First-principles data

rev-vdW-DF2//r2SCAN+rVV10 predicts that the reaction Sc(CH3COO)2* + F* → Sc vacancy + ScF(CH3COO)2(g) at a top Sc atom (originally bonded to 5 F) on fivefold-coordinated site on ScF3(100) (1.62 nm² cell) (remark: not checked against measurements; a state may be metastable; includes a rearrangement of the surface; the vacancy's form may be peculiar to r2SCAN+rVV10) has a desorption energy of the etch product of 5.30 eV.